CrBaN<sub>3</sub> (P2<sub>1</sub>/m, #11) by HSE06 -> computed electronic band gap 0.00 eV